compound  symmetry  system  method  result
trigonal RbMgIrCl<sub>6</sub>  P312, #149  -  DFT-r2SCAN  lattice constant a 6.290 Å; lattice constant c 7.461 Å
HfMoGa6  P4/mmm  -  DFT-r2SCAN  lattice constant a 3.801 Å; lattice constant c 8.737 Å
triclinic Cu<sub>2</sub>ZnSnS<sub>3</sub>Se  P1, #1  arsenic-for-sulfur substitution (As<sub>S</sub>) (site 2 of 3), 1 out of 12  DFT-r2SCAN  lattice constant a 5.490 Å; lattice constant b 5.492 Å; lattice constant c 6.754 Å; mean distance from the doped site to its 4 nearest neighbours 2.406 Å; change in volume per atom 0.830 %
A15 V<sub>3</sub>Pd  -  tungsten-for-palladium substitution (W<sub>Pd</sub>), 1 out of 8  DFT-r2SCAN  lattice constant a 4.787 Å; mean distance from the doped site to its 12 nearest neighbours 2.666 Å; change in volume per atom 0.413 %